DFT results

Ta$_{6}$PtAl$_{2}$ in P$\bar{6}$2m by GGA-PBEsol => density of states within about 0.2 eV of the Fermi energy 0.508 states/eV per atom
PdPt$_{3}$In$_{4}$ in Im$\bar{3}$m, under uniaxial strain of +0.75% in the [110] direction by HSE => density of states within about 0.2 eV of the Fermi energy 0.289 states/eV per atom, strain energy E$_{s}$ -0.711 meV per atom, uniaxial stress σ (positive in tension) -0.278 GPa
FeRhPt in I4mm by WC (remark: not the ground state) => density of states within about 0.2 eV of the Fermi energy 1.325 states/eV per atom, mean Fermi velocity ⟨v$_{F}$⟩ 3.408 10⁵ m/s, spin polarization near E$_{F}$ 26.58 %, maximum local spin moment 2.552 μB
Ag3Cu4 in I4/mmm, -2% biaxial strain in the (001) plane by MVS => density of states within about 0.2 eV of the Fermi energy 0.282 states/eV per atom
Pd$_{2}$PtGa$_{2}$ in C2 by GGA-PBEsol => density of states within about 0.2 eV of the Fermi energy 0.202 states/eV per atom
La$_{2}$BiAs in P4/mmm, under 2 GPa pressure by HSE => density of states within about 0.2 eV of the Fermi energy 0.057 states/eV per atom
CaPtGa$_{6}$ in P4/mmm, (001)-plane biaxial strain: -0.5% by r²SCAN => density of states within about 0.2 eV of the Fermi energy 0.270 states/eV per atom
MgGa$_{2}$ in I4/mmm by LDA => density of states within about 0.2 eV of the Fermi energy 0.370 states/eV per atom
D023 MnPd$_{3}$ by optB86b-vdW (remark: not the ground state) => density of states within about 0.2 eV of the Fermi energy 0.967 states/eV per atom, spin polarization near E$_{F}$ 5.37 %, maximum local spin moment 3.848 μB [measured: ordered moment 4.1 μB (long-period Cu3Au-type superlattice, powder, for Mn, neutron diffraction)]
Ni2PtSi in Pmc21, on the lattice of Ni2GeSi by LDA (remark: doubtful: the average over energy may be far from the value at the Fermi level itself, and can even change the other way) => density of states within about 0.2 eV of the Fermi energy 0.382 states/eV per atom
SrCaMg$_{2}$Ag$_{4}$ in Pmm2, (010)-plane biaxial strain: +2.4% by r²SCAN => density of states within about 0.2 eV of the Fermi energy 0.440 states/eV per atom, strain energy E$_{s}$ 5.490 meV per atom, mean in-plane stress σ$_{∥}$ (positive = tensile) 1.572 GPa
ScPtCuIn in F$\bar{4}$3m by HSE => density of states within about 0.2 eV of the Fermi energy 0.410 states/eV per atom, mean Fermi velocity ⟨v$_{F}$⟩ 7.214 10⁵ m/s